DFT results

amorphous InGaZnO4 of low density (5.53 g/cm³), O atom (bonded to 1 In and 2 Ga; 3.05 Å from the defect) at an O vacancy holding two H (charge 0; as two H on metals; the missing O was bonded to 1 In and 2 Ga; nearest metals Ga at 1.6 Å, In at 2.2 Å, Ga at 2.5 Å, Zn at 2.9 Å and Ga at 3.6 Å) / DFT-r2SCAN (remark: such values missed their lab check; a learned potential made the glass) / C_Q (e²qQ/h) of ¹⁷O 3.40 MHz / quadrupolar asymmetry parameter η_Q 0.64